Computed values

SrNiRuB2 (space group I-4m2) by r2SCAN (remark: metallic, and in good metals electrons carry most of the heat) -> bulk over shear modulus 1.58, longitudinal sound speed 5.60 km/s, transverse sound speed 3.28 km/s, mean sound speed 3.64 km/s, Debye temperature 439 K, minimum lattice thermal conductivity 1.1 W/(m K)
MgZnTeSe (space group R3m) by r²SCAN+rVV10 -> electron density of states mass 0.16 m_e, effective density of conduction states at 300 K 1.6e+18 per cm³, distance to the next conduction band 0.68 eV, hole mass 0.58 m_e, hole density of states mass 1.6 m_e, effective density of valence states at 300 K 4.9e+19 per cm³